First-principles data

Formula & Symmetry & System & Method & Remark & Valence band maximum below the vacuum level [eV] & measured \\
\hline
α-Ga2O3 & R-3c & (0001) surface, 6.8 Å film & PBE0@PBE & - & 8.80 & - \\
Li2ZnSi3 & P3m1 & (11-20) surface, 4.1 Å film & PBEsol & - & 3.60 & - \\
CdSnO$_{3}$ (cadmium metastannate) & #12 & (001) slab, 7.2 Å thick film & PBEsol & - & 7.70 & - \\
Si2GeN4 & P21/m & (010) surface, 7.5 Å film & rVV10 & - & 5.96 & - \\
CuInO2 & P3m1 & (11-20) surface, 5.2 Å film & r2SCAN & - & 4.70 & - \\
ordered Sn$_{0.5}$Ge$_{0.5}$O$_{2}$ & #88 & (001) slab, 5.5 Å thick film & HSE06@PBE & - & 9.14 & - \\
Cd$_{2}$AsCl & #156 & (11$\bar{2}$0) slab, 6.7 Å thick film & HSE06 & - & 5.65 & - \\
2H-carborundum & - & (10$\bar{1}$0) slab, H-capped slab of thickness 10.7 Å & HSE06@PBE & - & 5.53 & - \\
β-YPS & #12 & (110) slab, 5.4 Å thick film & PBE & - & 6.16 & - \\
MgGeO$_{2}$ & #62 & (001) slab, 10.1 Å thick film & r2SCAN & - & 5.60 & - \\
rock salt lead monoselenide & #225 & (001) slab, 12.4 Å thick film & PBE & - & 4.53 & - \\
Ga5As4Sb & Cm & (010) surface, 6.1 Å film & HSE06@PBE & - & 5.24 & - \\
ordered AlSe$_{0.5}$S$_{0.5}$ & #160 & 2D form, 1L & r2SCAN+D3(BJ) & - & 6.31 & - \\
ordered InP$_{0.5}$Sb$_{0.5}$ & #160 & (11$\bar{2}$0) slab, 6.7 Å thick film & PBEsol & - & 4.76 & - \\
wurtzite AlN & P63mc & (10-10) surface, 16.2 Å film & PBE+D3(BJ) & - & 5.64 & AlN (P63mc): ionisation energy = 9.5 eV (air-exposed epitaxial film, unchanged after sputter and anneal, synchrotron ARUPS) \\
SnSiGe2 & R3m & (11-20) surface, 8.2 Å film, hydrogen-capped & PBE+D3(BJ) & - & 4.43 & - \\
K$_{4}$ZnP$_{2}$ & #166 & (11$\bar{2}$0) slab, 11.2 Å thick film & HSE06@PBE & - & 3.16 & - \\
In2CO & P3m1 & (11-20) surface, 7.4 Å film & PBEsol & - & 4.93 & - \\
Au$_{2}$S$_{3}$ (gold trisulfide) & #43 & (010) slab, 10.6 Å thick film & HSE06 & doubtful: the step to a band edge, which was taken from another method's bands, may not hold here & 5.77 & - \\
MgCd$_{2}$Te$_{3}$ & #44 & (010) slab, 13.7 Å thick film & PBE+D3 & - & 5.49 & - \\
wurtzite InN & P63mc & (10-10) surface, 12.4 Å film & rSCAN & - & 5.38 & - \\
Cs$_{2}$SnBr$_{2}$I$_{4}$ & #139 & (101) slab, 13.6 Å thick film & vdW-DF2 & - & 5.64 & - \\
wurtzite AlP & P63mc & (10-10) surface, 13.4 Å film & AM05 & - & 5.46 & - \\
HgTe (mercury(II) telluride) & #216 & (110) slab, 4.7 Å thick film & optB88-vdW & - & 5.30 & HgTe (F-43m): ionisation energy = 5.5 eV (photoelectric threshold) \\
BAl$_{2}$P$_{2}$As & #44 & (100) slab, 9.2 Å thick film & PBE & - & 5.46 & - \\
Cd$_{2}$HgS$_{2}$Te & #156 & (11$\bar{2}$0) slab, 8.6 Å thick film & PW91 & - & 5.48 & - \\
Pt$_{3}$S$_{2}$Se$_{4}$ & #12 & 2D form, 2 monolayers & PBE+D3(BJ) & - & 5.01 & - \\
Cd$_{3}$ZnSe$_{2}$Te$_{2}$ & #156 & (11$\bar{2}$0) slab, 4.4 Å thick film & PBE & - & 5.74 & - \\
InAlO$_{3}$ & #194 & (10$\bar{1}$0) slab, 8.5 Å thick film & PBEsol & - & 5.78 & - \\
InTe & P63/mmc & sheet, 3 layers & r2SCAN & - & 5.11 & - \\
beta-NaFeO2-type magnesium silicon nitride & - & (100) slab, 5.3 Å thick film & PBE & - & 4.82 & - \\
Na$_{2}$Se (disodium selenide) & - & film, in (110) orientation,, film thickness ~10 Å & HSE06@PBE & - & 5.26 & - \\